Calculated properties

[optB88-vdW//r2SCAN+rVV10] amorphous HfO2 surface with an OH density of 6.7 nm⁻², reaction Mo(cht)(CO)3 → Mo(cht)(CO)2* + CO (Mo(cht)(CO)3 = tricarbonyl(cycloheptatriene)molybdenum), 1.19 nm² cell (remark: not checked against measurements; one patch of a glass that a learned potential made): reaction energy (from the separated reactants to the adsorbed products) = -0.09 eV, reaction energy (from the separated reactants to the separated products) = 0.20 eV, desorption energy of the gaseous product = 0.29 eV